{"compound": "Co3NiSi8", "space_group": "I4/mmm", "method": "DFT-PBE", "density of states within about 0.4 eV of the Fermi energy [states/eV per atom]": 0.255}
{"compound": "ZrTiSi₄", "space_group": "Amm2", "system": "neutral Ti-site vacancy (VTi), 30-atom supercell", "method": "DFT-PBEsol", "density of states within about 0.4 eV of the Fermi energy [states/eV per atom]": 0.265}
{"compound": "MnNiP", "space_group": "P6̄2m", "method": "DFT-PBE", "density of states within about 0.4 eV of the Fermi energy [states/eV per atom]": 0.631, "spin polarisation near the Fermi level [%]": -48.47, "largest local spin magnetic moment μ_spin [μB]": 2.203}
{"compound": "Ti₂HfCN₂", "space_group": "P3̄m1", "system": "neutral Hf-site vacancy (VHf), 24-atom supercell", "method": "DFT-PBEsol", "density of states within about 0.4 eV of the Fermi energy [states/eV per atom]": 0.205}
{"compound": "TaNbSe₂Te₂", "space_group": "P6̄m2", "system": "Bi atom occupying a Se lattice site (BiSe), site fraction 1/8", "method": "DFT (LDA)", "remark": "doubtful", "density of states within about 0.4 eV of the Fermi energy [states/eV per atom]": 0.833}
{"compound": "Si3CGe2", "space_group": "P3m1", "method": "DFT-r2SCAN", "density of states within about 0.4 eV of the Fermi energy [states/eV per atom]": 0.113}
{"compound": "InBP₂", "space_group": "R3m", "system": "neutral In-site vacancy (VIn), 28-atom supercell", "method": "DFT-PBE", "density of states within about 0.4 eV of the Fermi energy [states/eV per atom]": 0.172}
{"compound": "Mo₃IrO₈", "space_group": "R3̄", "system": "neutral Mo-site vacancy (VMo), 24-atom supercell", "method": "DFT-r2SCAN", "density of states within about 0.4 eV of the Fermi energy [states/eV per atom]": 0.290, "spin polarisation near the Fermi level [%]": 62.71, "total spin magnetic moment of the cell [μB]": 3.967, "largest local spin magnetic moment μ_spin [μB]": 0.922}
{"compound": "GaAlNP", "space_group": "R3m", "method": "DFT-PBE", "density of states within about 0.4 eV of the Fermi energy [states/eV per atom]": 0.169}
{"compound": "rock-salt VC", "system": "neutral N interstitial (Nᵢ), 32-atom supercell", "method": "rev-vdW-DF2", "density of states within about 0.4 eV of the Fermi energy [states/eV per atom]": 0.482}
{"compound": "TiB", "space_group": "Pnma", "method": "DFT-r2SCAN", "density of states within about 0.4 eV of the Fermi energy [states/eV per atom]": 0.486}
{"compound": "Zr₃CN₂", "space_group": "Immm", "method": "DFT-PBE", "density of states within about 0.4 eV of the Fermi energy [states/eV per atom]": 0.284, "Drude plasma energy ħω_p averaged over directions [eV]": 6.680, "bulk resistivity × MFP, directional mean [10⁻¹⁶ Ω m²]": 9.555, "ZrN–ZrC mixing energy (Fm3̄m endmembers as reference) [meV atom⁻¹]": -42.29}